| crystal | space group | functional | remark | result |
|---|---|---|---|---|
| AgAu2Zn4 | #166 | DFT (r2SCAN) | - | density of states at the Fermi level with spin-orbit coupling 0.27 per eV per atom |
| ScZrPd4Ga2 | #187 | DFT (r2SCAN) | - | Vzz(Sc) -2.43 ×10²¹ V/m²; scandium electric field gradient (EFG) asymmetry parameter 0.00; size of the Sc NMR quadrupolar coupling CQ 12.9 MHz; highest Sc NQR frequency 2.77 MHz; Vzz(Zr) -5.45 ×10²¹ V/m²; zirconium electric field gradient (EFG) asymmetry parameter 0.00 |
| Ag3Au3Al2 | Pmmm | DFT (r2SCAN) | elastically unstable | elastic tensor component C44 58.1 GPa; elastic tensor component C55 61.3 GPa; elastic tensor component C66 -2.6 GPa |
| Pd3Zn8 | #12 | DFT (r2SCAN) | - | number of 4d electrons per palladium atom in filled states 9.6; occupied Pd 4d band centre relative to EF -3.50 eV; number of 3d electrons per zinc atom in filled states 10; occupied Zn 3d band centre relative to EF -7.71 eV |